r2SCAN gives the (010) surface of AlVO4 (C2/m) (ending in AlVO4 over AlVO4) a filled surface states above valence top of 0.46 eV, an empty surface states below conduction bottom of 0.18 eV and a tensile surface stress averaged over directions of 2.8 N/m.
r2SCAN predicts that the (102) facet of warwickite MgGaO(BO3) (MgGa termination above MgGaO8) has a filled surface states above valence top of 0.33 eV and a tensile surface stress averaged over directions of 0.4 N/m.
r2SCAN predicts that the (110) facet of high-temperature clinoenstatite (magnesium metasilicate) (C2/c, No. 15) (O termination above Mg) has a filled surface states above valence top of 0.68 eV and a tensile surface stress averaged over directions of 1.3 N/m.
r2SCAN+rVV10 predicts that the (100) surface of ZnIn2Te4 (I-4) (ending in Te over Te and ZnIn2) has a filled surface states above valence top of 0.32 eV and a tensile surface stress averaged over directions of 0.1 N/m.